Calculated properties

indium monosulfide in R$\bar{3}$m, isolated sheet, 3L
functional: rVV10
CBM depth below vacuum: 5.29 eV